Computed values

Q: What does r2SCAN shifted to the HSE06 gap give for BaUZrO6 (P-31c)?
A: The RI at 589 nm (polarization ⊥ c) is 2.02 and the real part of the refractive index for E ∥ c at 589 nm is 1.86.